According to PBEsol, the (101) facet of Zr₅GaSn₂ in I4/mcm (film 12.2 angstroms in thickness) has a surface formation energy of 1.8 J/m2.
According to N12-SX, the (100) facet of matlockite-type terbium oxychloride (film 5.8 angstroms in thickness) has a CBM depth below vacuum of 1.4 eV.
According to HSE03, the (110) surface of BeCdO2 in I-42d (8.2 Å film) has an ionization potential of 6.5 eV.
At the r2SCAN level, a neutral Au vacancy (site 4 of 5) in Au5Ag2In6Sb2 in P1 (30-atom cell) shows a near-Fermi-level density of states (DOS, window half-width ≈ 0.4 eV) of 0.312 states/eV per atom.